CaF2 in Fm-3m, (111) surface, 15.7 Å film; PBEsol; ionization potential (IP) 8.1 eV [expt.: CaF2 (Fm-3m): ionisation energy 11.96 eV (printed as work function, Fermi energy plus half the gap)]
AlN, (110)-oriented film, approximately 11 Å thick, with Ga on the outermost Al sites; r²SCAN; ionization potential (IP) 6.2 eV
BiSc2SbSe2Te4, nanosheet; PET-OMAD-S (machine-learned potential); ΔE_mix vs. isostructural 2D BiSb3Se2Te4 and 2D BiSc3Se2Te4 4.665 meV per atom
δ-WN in P-6m2, (11-20) surface, 7.2 Å film; LDA (remark: doubtful: it includes the strain energy of another functional's geometry); surface formation energy 2.4 J/m^2
Pb5Se4Te in C2/m, (110) surface, 8.2 Å film; r²SCAN (remark: doubtful: it includes the strain energy of another functional's geometry); surface formation energy 0.4 J/m^2
Y2AlGaO6 in R-3; revPBE; V/N 11 Å3/atom
B2 CoFe in Pm-3m, (110) surface, 8.0 Å film; PBE; work function 4.9 eV
Al2TeSe, nanosheet; PBEsol; a-axis length 3.893 Å; mean nearest-neighbour (NN) spacing 2.550 Å; thickness d from the bottommost to the topmost atom 5.032 Å; average distance between Al and its 4 nearest neighbours 2.566 Å
Hf5CN4 (110) in I4/m, t_film = 10.2 Å; r²SCAN (remark: doubtful: it includes the strain energy of another functional's geometry); surface formation energy 2.3 J/m^2
BiVC2 in P3m1, nanosheet, number of layers: 1; rev-vdW-DF2; calculated energy band gap 0.0 eV
Si5C2Ge3 in C2, P substitutional on Ge (PGe) (site 1 of 2), substitution level 1/9; PBE+D3(BJ); calculated max. energy gap near E_F 0.520 eV; calculated energy gap between occupied and unoccupied states 0.000 eV
MnAu2 (001) in I4/mmm, t_film = 4.3 Å; PBEsol; mean nearest-neighbour (NN) spacing 2.759 Å; separation of the film's two opposite outermost atomic planes 2.865 Å; closest atom–atom distance 2.759 Å
Zr2Br7Cl in P1; rVV10 (remark: doubtful: it includes the strain energy of another functional's geometry); energy of mixing ΔE_mix (reference states: ZrCl4 and ZrBr4, both in space group P2/c) 0.963 meV per atom
Cd2HgSeTe2 in Imm2, (010) surface, 4.6 Å film; PET-MAD-S 1.6+D3(BJ) (machine-learned potential); surface formation energy 0.3 J/m^2
Re3N in P-6m2; r²SCAN; density of states within about 0.2 eV of the Fermi energy 0.434 states/eV per atom; average v_F 6.136 10⁵ m/s
TiO2 in P3121, neutral interstitial H (H_i), 27 atoms/cell; r2SCAN+D3(BJ)-ATM; net spin magnetic moment per cell 0.926 μ_B; largest local spin magnetic moment μ_spin 0.181 μ_B